Calculated properties

compound	symmetry	functional	magnetic moment [μ_B/atom]
Co2TiIn	No. 225	r2SCAN	0.00
CsCl-type TlF	No. 221	PBE	0.00
α-Na2S2	-	r2SCAN	0.00
Tl2CdSnSe4	P4/nbm	r2SCAN+rVV10	0.00
BaMnO2	No. 166	r2SCAN+U	0.00
NaBa2Fe3O7	No. 146	r2SCAN	0.00
Ca2LuF7	No. 15	r2SCAN	0.00
Rb5Lu(O2)4	No. 82	r2SCAN	0.00